electron-attachment-induced fragmentation of vapor-phase MoOBr3 into MoOBr2⁻ and neutral Br | PBE0-D3(BJ)//ωB97X-D3(BJ) (remark: not checked against measurements) | thermochemical threshold at 0 K 0.74 eV
thermal ALD of Al3Ti on Al-terminated Al3Ti(110) from Ti(N(CH3)2)3Cp, then AlI3, then H2, doses: 10 Pa for 2 s then 100 Pa for 10 s then 100 Pa for 10 s, with 5 s purges | a mean-field microkinetic model on RPBE//rev-vdW-DF2 (worse than guessing on published processes) (remark: this model missed its lab check; the model has no sink for the precursor's carbon, so any that stays limits growth; saturation is unsure, as dense layers rebuild the surface; no growth of Al3Ti; that may be false, as this functional puts deposition too far uphill) | net Al deposition per ALD cycle at 100 °C 0.00 atoms/nm² | net Ti deposition per ALD cycle at 100 °C 0.00 atoms/nm² | net Al deposition per ALD cycle at 200 °C -0.054 atoms/nm² | net Ti deposition per ALD cycle at 200 °C -0.018 atoms/nm²